crystal  symmetry  functional  result
Ag2SnTe3  Cmc21  r²SCAN  density 5.896 g/cm³; mean distance to the nearest neighbour 2.768 Å; lattice constant a 13.65 Å; lattice constant b 7.881 Å; lattice constant c 7.513 Å; mean distance from the Sn site to its 4 nearest neighbours 2.800 Å
Al₃AgNi₂  #65  r²SCAN  density 6.452 g/cm³; mean distance to the nearest neighbour 2.496 Å; lattice constant a 4.233 Å; lattice constant b 12.60 Å; lattice constant c 2.956 Å; mean distance from the Ag site to its 14 nearest neighbours 2.777 Å
CoAuO₂  #194  r²SCAN  density 10.92 g/cm³; mean distance to the nearest neighbour 1.960 Å; lattice constant a 2.883 Å; lattice constant c 12.17 Å; mean distance from the O site to its 4 nearest neighbours 1.960 Å
PtZrHfTe₄S₂  #8  r2SCAN+rVV10  density 6.981 g/cm³; mean distance to the nearest neighbour 2.615 Å; lattice constant a 16.58 Å; lattice constant b 3.759 Å; lattice constant c 8.427 Å; β of the conventional cell 109.7 °